Computed values

| Crystal | Symmetry | Method | Mixing enthalpy with respect to I4 Cs4TlCl5 and I4 Cs4TlI5 [meV per atom] |
|---|---|---|---|
| Cs4TlI4Cl | I4, no. 79 | r²SCAN+SOC | 3.032 |